Calculated properties

compound, symmetry, case, method, mean distance to the nearest neighbour [Å], shortest distance from Sn to its first shell of neighbours [Å], longest distance from Sn to its first shell of neighbours [Å]
Pb₄SnSTe₄, "I4/mmm, no. 139", "uniaxial [001] strain of -2.4%, laterally clamped", HSE, 3.044, 3.057, 3.207